Computed values

crystal & symmetry & system & method & remark & result \\
\hline
ZnSnSe & P3m1 & - & r2SCAN+SOC & - & formation energy from the elements -0.18 eV per atom \\
cubic AlCu$_2$Si & Fm$\bar{3}$m & - & TM & - & V/N 12.8 Å^3/atom \\
trigonal WNbSSe$_3$ & P3m1 & biaxial ε$_∥$ = -0.8%, (0001) plane & r2SCAN+D3(BJ) & - & density of states within about 0.2 eV of the Fermi energy 0.495 states/eV per atom; total energy per atom referenced to zero strain 2.025 meV per atom; mean in-plane stress σ$_∥$ (positive = tensile) -1.910 GPa \\
monoclinic PbNa$_2$GeSe$_4$ & Cm & biaxial ε$_∥$ = +0.75%, (010) plane & GGA-PBEsol & - & V/N 24.5 Å^3/atom \\
NaCuC2 & P4/mmm & +1% uniaxial strain along [100], other dimensions held & GW (G0W0@r2SCAN) & - & theoretical band-gap energy 2.08 eV \\
tetragonal MgGeN$_2$ (magnesium germanium nitride) & I$\bar{4}$2d & - & LDA & - & formation energy from the elements -0.84 eV per atom \\
orthorhombic AlInBP$_3$ & Pmn2$_1$ & - & r²SCAN & - & a 3.714 angstrom; unit cell dimension b 11.42 angstrom; lattice parameter c 5.281 angstrom; mass density 3.640 g/cm³; mean nearest-neighbour distance 2.182 angstrom \\
rhombohedral Bi$_2$Pb$_3$Se$_6$ & R$\bar{3}$m & - & rVV10 & without LO-TO splitting & highest Γ-point phonon frequency 159 cm-1 \\
tetragonal AuNiPt$_8$ & P4/m & - & PBEsol+DMFT & - & largest long-lived d-shell local moment in the paramagnetic state 0.560 Bohr magnetons; maximum instantaneous local moment of a d shell 1.053 Bohr magnetons; effective mass enhancement 1.228 \\
tetragonal Sc$_4$AsS$_3$ & I4/mmm & - & HSE & - & formation energy from the elements -1.94 eV per atom \\
trigonal Pb$_3$S$_2$Se & P$\bar{3}$m1 & - & PET-OMAD-S (machine-learned potential) & - & elastic constant C$_{44}$ 44.38 GPa; Voigt-Reuss-Hill Poisson ratio ν$_{VRH}$ 0.297; longitudinal acoustic velocity (polycrystalline average) 3.244 km/s; shear sound speed (polycrystalline) 1.744 km/s; Debye temperature derived from elastic moduli 194.2 K \\
orthorhombic Hg$_3$S$_2$Te & Imm2 & - & Stillinger-Weber (force field) & - & minimum optical phonon frequency ω$_{min}$ at the Γ point (imaginary modes negative) 52.67 cm-1 \\
tetragonal Zn$_3$Cd$_2$Rh & P4/mmm & - & GGA-PBEsol & - & V/N 15.9 Å^3/atom \\
rhombohedral Al$_2$PSb & R3m & P = 4 GPa & r²SCAN & without LO-TO splitting & highest Γ-point phonon frequency 447 cm-1 \\
monoclinic Pt$_2$Fe & C2/m & - & AM05 & - & theoretical band-gap energy 0.00 eV \\
orthorhombic CaGa$_2$Se$_4$ (calcium selenogallate) & Cccm & - & GGA-PBEsol & - & electron effective mass 0.34 mₑ \\